Computed values

Calculations on a sheet of FeMoO4Cl in P4/nmm (2 layers) with TASK (remark: not the ground state) yield a calculated band gap of 2.24 eV.
Calculations on IrSnSe in P21/c with HSE yield a calculated band gap of 0.92 eV.
With PBEsol+D3, we obtain for a (11-20)-oriented surface of MgCd2S2Te in P3m1 (4.2 Å film) a calculated band gap of 2.74 eV.
With HSE, we obtain for MgBeCdSe3 in Cc a calculated band gap of 2.94 eV.